Simulation summary

| formula | space group | method | result |
|---|---|---|---|
| RbPbPSe4 | P21/m | r²SCAN+rVV10 | average net Bader charge per Rb atom 0.82 e; average net Bader charge per Pb atom 1.04 e; average net Bader charge per P atom 0.55 e; average net Bader charge per Se atom -0.60 e |
| ordered Hf₀.₇₅Ti₀.₂₅Pt | Pm | r²SCAN | average net Bader charge per Hf atom 1.84 e; average net Bader charge per Ti atom 1.58 e; average net Bader charge per Pt atom -1.77 e |
| Mg₃Pd₂Zn₂Ga₄ | P3̄m1 | r²SCAN | average net Bader charge per Mg atom 1.59 e; average net Bader charge per Pd atom -1.48 e; average net Bader charge per Zn atom -0.08 e; average net Bader charge per Ga atom -0.41 e |
| calcium aluminum silicon nitride | P2₁ | r²SCAN | average net Bader charge per Ca atom 1.50 e; average net Bader charge per Al atom 2.49 e; average net Bader charge per Si atom 3.16 e; average net Bader charge per N atom -2.39 e |
| MnFeNi₁₄ | P4/mmm | r²SCAN | average net Bader charge per Mn atom 0.68 e; average net Bader charge per Fe atom 0.52 e; average net Bader charge per Ni atom -0.09 e |
| Y₂Ir₄CuSi₃ | P4̄m2 | r²SCAN | average net Bader charge per Y atom 1.85 e; average net Bader charge per Ir atom -1.78 e; average net Bader charge per Cu atom 0.08 e; average net Bader charge per Si atom 1.12 e |
| ScZr2Sn | Cmcm | r²SCAN | average net Bader charge per Sc atom 1.47 e; average net Bader charge per Zr atom 0.27 e; average net Bader charge per Sn atom -2.01 e |
| Li₄Ca(BO₃)₂ | Pnnm | r²SCAN | average net Bader charge per Li atom 0.89 e; average net Bader charge per Ca atom 1.62 e; average net Bader charge per B atom 2.39 e; average net Bader charge per O atom -1.67 e |